DFT results

## Ag substituting for Al at the Σ5 (310)[001] symmetric tilt grain boundary in CsCl-type RuAl, substituting for Al 2.5 Å from the boundary plane, one solute atom per 0.84 nm²
r2SCAN results
remark: not checked against measurements
segregation energy relative to a substitutional site in bulk RuAl (negative = favorable segregation): 0.12 eV

## Ru substituting for Al at the coincidence interface of RuAl(110) with N-terminated TiN(111), substituting on the most open Al site, one antisite atom per 1.64 nm², matched at 13:21 surface cells, rotated by 11.3°, TiN strained by 1.7% and -1.2%
r2SCAN results
remark: not checked against measurements; an idealized interface, with no sites tried inside the TiN
segregation energy relative to a substitutional site in bulk RuAl (negative = favorable segregation): 0.08 eV

## Cl substituting for Ru at the metastable form of the coincidence interface of RuAl(110) with O-terminated α-quartz SiO2(0001), substituting for Ru 0.3 Å from the interface plane, towards the SiO2, one solute atom per 1.26 nm², matched at 10:6 surface cells, rotated by 0°, SiO2 strained by 1.1% and -1%
r2SCAN results
remark: not checked against measurements; an idealized interface, with no sites tried inside the SiO2; the partner has distorted; the clean interface may be only metastable; a lower, rearranged form isn't counted; the host has moments that may be an artifact; the interface was relaxed in a higher electronic state; the solute relaxes over 1 Å off that site
segregation energy relative to a substitutional site in bulk RuAl (negative = favorable segregation): -3.89 eV

## Si substituting for Ru at the coincidence interface of RuAl(110) with Si-terminated 3C-SiC(111), substituting for Ru 3.2 Å from the interface plane, one solute atom per 1.64 nm², matched at 13:20 surface cells, rotated by 16.1°, SiC strained by 0.8% and -1.3%
r2SCAN results
remark: not checked against measurements; an idealized interface, with no sites tried inside the SiC; the host has moments that may be an artifact
segregation energy relative to a substitutional site in bulk RuAl (negative = favorable segregation): -0.43 eV